Computed values

At the r2SCAN+rVV10 level, monoclinic LaInBi3 (P2_1/m) shows a L* (CIELAB colour) of 83, a redness (a*) of -1, a CIE b* of 1 and a C* of 1.
According to r²SCAN, HfZrSi (Fmmm) has a L* (CIELAB colour) of 75, a redness (a*) of 2, a CIE b* of 1 and a C* of 2.
At the r²SCAN level, orthorhombic Ba2PdSi (Amm2) shows a L* (CIELAB colour) of 72, a redness (a*) of -3, a CIE b* of 4 and a C* of 5.
At the r²SCAN level, Ca2Rh5GaB2 (P4/mbm) shows a L* (CIELAB colour) of 74, a redness (a*) of -1, a CIE b* of 8 and a C* of 8.
According to r²SCAN, YAgIn (P63/mmc) has a L* (CIELAB colour) of 74, a redness (a*) of 8, a CIE b* of 11 and a C* of 14.
At the r²SCAN level, trigonal Ca3Au8Bi (P3m1) shows a L* (CIELAB colour) of 81, a redness (a*) of 1, a CIE b* of 4 and a C* of 5.
At the r²SCAN level, monoclinic Ti4Rh3Pd2 (C2/m) shows a L* (CIELAB colour) of 78, a redness (a*) of 0.00, a CIE b* of -1 and a C* of 1.
According to r²SCAN, tetragonal Sr2MgAg3Zn4 (P-4m2) has a L* (CIELAB colour) of 91, a redness (a*) of -1, a CIE b* of 6 and a C* of 6.
According to r²SCAN, orthorhombic Ti3TaC4 (Cmmm) has a L* (CIELAB colour) of 72, a redness (a*) of -2, a CIE b* of -2 and a C* of 2.
According to r²SCAN, hexagonal TiCo6P4 (P-6m2) has a L* (CIELAB colour) of 78, a redness (a*) of -2, a CIE b* of 3 and a C* of 3.
At the r²SCAN level, tetragonal ZnSc5Se4 (I4/m) shows a L* (CIELAB colour) of 71, a redness (a*) of 2, a CIE b* of 7 and a C* of 7.
According to r²SCAN, orthorhombic ZnPt2AuO6 (Cmmm) has a L* (CIELAB colour) of 60, a redness (a*) of -4, a CIE b* of -5 and a C* of 7.
At the r²SCAN level, tetragonal ordered RhIn0.25Ga0.75 (I4/mmm) shows a L* (CIELAB colour) of 74, a redness (a*) of 0.00, a CIE b* of -2 and a C* of 2.
According to r²SCAN, tetragonal Sr2Pd3GaGe4 (P-4m2) has a L* (CIELAB colour) of 80, a redness (a*) of -1, a CIE b* of 12 and a C* of 12.
According to r²SCAN, orthorhombic NdCoAl4 (Pmma) has a L* (CIELAB colour) of 78, a redness (a*) of 2, a CIE b* of 1 and a C* of 2.
At the r2SCAN+rVV10 level, monoclinic BaBi (C2/m) shows a L* (CIELAB colour) of 68, a redness (a*) of 1, a CIE b* of -3 and a C* of 4.
According to r²SCAN, orthorhombic Cu8ZnIn2 (Immm) has a L* (CIELAB colour) of 88, a redness (a*) of 4, a CIE b* of 15 and a C* of 15.
At the r²SCAN level, Sr2MgAg7 (P-4m2) shows a L* (CIELAB colour) of 90, a redness (a*) of -2, a CIE b* of 4 and a C* of 5.
According to r²SCAN, hexagonal BaHfZn4 (P6/mmm) has a L* (CIELAB colour) of 76, a redness (a*) of 0.00, a CIE b* of 0.00 and a C* of 0.00.
According to r²SCAN, DyRhGe (Pnma) has a L* (CIELAB colour) of 73, a redness (a*) of -2, a CIE b* of 3 and a C* of 3.
At the r²SCAN level, YZn2 (Imma) shows a L* (CIELAB colour) of 77, a redness (a*) of 3, a CIE b* of 10 and a C* of 10.
According to r²SCAN, orthorhombic Y3Au2Zn3 (Cmcm) has a L* (CIELAB colour) of 82, a redness (a*) of 0.00, a CIE b* of 15 and a C* of 16.
According to r²SCAN, tetragonal Ta2PtAl (P4mm) has a L* (CIELAB colour) of 82, a redness (a*) of -2, a CIE b* of 7 and a C* of 7.
According to r²SCAN, orthorhombic ScZr2NiAg2Al3 (Amm2) has a L* (CIELAB colour) of 76, a redness (a*) of 1, a CIE b* of 1 and a C* of 1.